Simulation summary

Q: What does r2SCAN+rVV10 give for CoPd2Te2 (Ibam)?
A: The density is 9.71 g/cm³, the energy above competing phases is 53 meV/atom, the cohesive energy is 4.02 eV/atom and the states at Fermi level is 0.38 per eV per atom.